DFT results

Task: estimate the r²SCAN result for K4Ru(NO2)6 (R-3).
Answer: conduction-band Fröhlich electron–phonon coupling constant 11.1, Fröhlich electron-phonon coupling parameter for holes 24.0 and mean polar LO phonon energy 28 meV

Task: estimate the r²SCAN result for Mg2GeO4 (Imma).
Answer: conduction-band Fröhlich electron–phonon coupling constant 1.57, electron polaron binding energy Ep 130 meV, electron-polaron mass m_pol 0.46 m_0, Fröhlich electron-phonon coupling parameter for holes 5.15, hole-polaron binding energy Eb 451 meV and mean polar LO phonon energy 81 meV